Calculated properties

vdW-DF2 gives MnAg₇AuCu₂ in No. 8 a near-Fermi-level density of states (DOS, window half-width ≈ 0.4 eV) of 0.329 states/eV per atom, a spin polarisation near the Fermi level of -18.13 % and a largest local spin magnetic moment μ_spin of 3.766 μ_B.